{"formula": "rhombohedral magnesium zinc oxide (MgZn2O3)", "sg": "#146", "case": "under an applied pressure of 5 GPa", "xc": "revTPSS", "CBM effective mass [m_0]": 0.22}
{"formula": "GeSc2Se2Te2", "sg": "Imm2", "xc": "r2SCAN", "CBM effective mass [m_0]": 0.49}
{"formula": "CsCl-type CsAu", "sg": "Pm-3m", "xc": "PBEsol", "CBM effective mass [m_0]": 0.22}
{"formula": "Al5P2As3", "sg": "R3m", "case": "+0.5% biaxial strain in the (0001) plane", "xc": "PBE", "CBM effective mass [m_0]": 0.33}
{"formula": "hexagonal Zn3Se2Te", "sg": "#186", "xc": "r2SCAN", "CBM effective mass [m_0]": 0.13}
{"formula": "rhombohedral AlBN2", "sg": "#160", "case": "uniaxial [0001] strain of +1%", "xc": "SCAN", "CBM effective mass [m_0]": 0.42}
{"formula": "orthorhombic sodium copper phosphide (Na2CuP)", "sg": "#63", "case": "uniaxial strain ∥ [100]: +2.4%, transverse dimensions constant", "xc": "PBEsol", "CBM effective mass [m_0]": 0.25}
{"formula": "orthorhombic lutetium aluminum zirconium oxide (LuAlZr2O7)", "sg": "#74", "xc": "PBEsol", "CBM effective mass [m_0]": 0.41}